formula	symmetry	case	method	remark	result
Ta5V5Ru2	Pmmm	1 + 1 superlattice	DFT-PBEsol	-	mean density of states in a window of roughly ±0.4 eV centred on E_F 0.934 states/eV per atom; arithmetic mean of the Voigt and Reuss shear moduli 77.69 GPa; VRH Young's modulus 208.9 GPa; Poisson's ratio ν_H in the Hill approximation 0.344; polycrystalline longitudinal elastic wave velocity v_l 5.097 km/s; transverse elastic wave velocity in the polycrystal 2.483 km/s
Y4Ru2Zn2BC	P4/mmm	1 + 1 superlattice	MACE-MPA-0 (machine-learned potential)	-	K_0 90 GPa
Co10CuPd	P-6m2	1 + 1 superlattice	PBEsol+DMFT	-	largest lasting magnetic moment of any d shell in the paramagnetic regime 0.941 μ_B; maximum instantaneous local moment of a d shell 1.663 μ_B; quasiparticle mass enhancement 2.153
orthorhombic YLuBiO2	Cmmm	superlattice with 1/1 periodicity	LAK	doubtful	R(589 nm) 9.408 %; RI at 589 nm 1.876; extinction coefficient k at 589 nm 0.107